DFT results

According to r2SCAN, the (110) surface plane of tetragonal RuNbO<sub>4</sub> (ruthenium niobium oxide) (space group I4<sub>1</sub>md) (film thickness 7.2 Å) has an E<sub>surf</sub> of 1.40 J/m².
According to PBEsol, the (100) surface plane of orthorhombic Zn<sub>2</sub>CdTe<sub>3</sub> (zinc cadmium telluride) (space group Cmc2<sub>1</sub>) (film thickness 13.1 Å) has an E<sub>surf</sub> of 0.27 J/m².
At the HSE03 level, the (010) surface of Sc3Mn2PdGe3 (space group Amm2) (5.6 Å film) (remark: not the ground state; doubtful: it includes the strain energy of another functional's geometry) shows an E<sub>surf</sub> of 1.65 J/m².
At the r2SCAN level, monoclinic intermetallic LaPdCuSn<sub>2</sub>(010) (space group P2<sub>1</sub>/m) (film thickness 8.9 Å) shows an E<sub>surf</sub> of 1.05 J/m².
According to PET-OMat-S (machine-learned potential), the (010) surface of Ba3MoO6 (space group C2/m) (9.1 Å film) (remark: doubtful: the cells may differ in a second way, such as a distortion that only some of them made, so their differences needn't come from the stated change) has an E<sub>surf</sub> of 0.78 J/m².
According to GAM, rhombohedral KLaSSe(11-20) (space group R3m) (film thickness 8.6 Å) (remark: doubtful: it includes the strain energy of another functional's geometry) has an E<sub>surf</sub> of 0.54 J/m².
According to PBEsol, rhombohedral intermetallic Ag<sub>3</sub>Cu(11-20) (space group R-3m) (film thickness 4.2 Å) has an E<sub>surf</sub> of 1.27 J/m².
According to r2SCAN, the (001) surface of CrSbS3 (space group Pnma) (6.3 Å film) has an E<sub>surf</sub> of 0.16 J/m².
According to HSE06, the (100) surface plane of tetragonal AgCuAl<sub>2</sub>S<sub>4</sub> (silver copper aluminum sulfide) (space group I-42m) (film thickness 5.3 Å) (remark: doubtful: it includes the strain energy of another functional's geometry) has an E<sub>surf</sub> of 1.11 J/m².
At the SevenNet-l3i5 (machine-learned potential) level, the (100) surface plane of orthorhombic MgSnO<sub>2</sub> (magnesium tin oxide) (space group Ama2) (film thickness 14.5 Å) shows an E<sub>surf</sub> of 0.59 J/m².
At the PBEsol level, fluorite-type PtSn<sub>2</sub>(311) (film thickness 9.7 Å) shows an E<sub>surf</sub> of 0.87 J/m².
At the PBEsol level, the (110) surface plane of monoclinic Ba<sub>3</sub>In<sub>2</sub>Ge<sub>4</sub> (barium indium germanide) (space group C2/m) (film thickness 8.4 Å) shows an E<sub>surf</sub> of 0.65 J/m².
At the PBEsol level, the (010) surface plane of monoclinic SrAgCrTe<sub>3</sub> (strontium silver chromium telluride) (space group P2<sub>1</sub>/m) (film thickness 8.4 Å) shows an E<sub>surf</sub> of 0.59 J/m².
At the PBEsol level, tetragonal intermetallic LaPtPdAl<sub>2</sub>(100) (space group P4/nmm) (film thickness 4.4 Å) shows an E<sub>surf</sub> of 1.30 J/m².
At the HSEsol level, the (100) surface plane of monoclinic SnSe<sub>3</sub> (tin selenide) (space group P2<sub>1</sub>/m) (film thickness 11.1 Å) (remark: doubtful: it includes the strain energy of another functional's geometry) shows an E<sub>surf</sub> of 0.13 J/m².
According to PBEsol, hexagonal intermetallic YbCdSn(10-10) (space group P-62m) (film thickness 6.5 Å) has an E<sub>surf</sub> of 1.05 J/m².
According to SOGGA, rhombohedral intermetallic PdNi<sub>3</sub>(10-10) (space group R-3m) (film thickness 5.9 Å) (remark: doubtful: it includes the strain energy of another functional's geometry) has an E<sub>surf</sub> of 2.37 J/m².
According to PET-MAD-S 1.6 (machine-learned potential), monoclinic intermetallic Ag<sub>5</sub>Cu(010) (space group Cm) (film thickness 4.2 Å) has an E<sub>surf</sub> of 1.15 J/m².
At the EAM (force field) level, tetragonal intermetallic Ta<sub>3</sub>Mo<sub>5</sub>(100) (space group I4/mmm) (film thickness 6.7 Å) shows an E<sub>surf</sub> of 2.18 J/m².
At the r2SCAN+rVV10 level, monoclinic Sc<sub>2</sub>CoSiGe(010) (space group C2/m) (film thickness 5.9 Å) shows an E<sub>surf</sub> of 2.27 J/m².
According to r2SCAN, tetragonal intermetallic Ru<sub>3</sub>Pt<sub>5</sub>(110) (space group P4/mmm) (film thickness 5.8 Å) has an E<sub>surf</sub> of 2.47 J/m².
At the r2SCAN level, the (11-20) surface plane of trigonal HgSnSe (mercury tin selenide) (space group P3m1) (film thickness 10.3 Å) shows an E<sub>surf</sub> of 0.18 J/m².
At the PBEsol level, monoclinic intermetallic Fe<sub>6</sub>PtNi<sub>2</sub>(100) (space group C2/m) (film thickness 10.5 Å) shows an E<sub>surf</sub> of 3.09 J/m².
At the rev-vdW-DF2 level, orthorhombic intermetallic HfAuIn(001) (space group Cmcm) (film thickness 5.1 Å) (remark: doubtful: it includes the strain energy of another functional's geometry) shows an E<sub>surf</sub> of 1.46 J/m².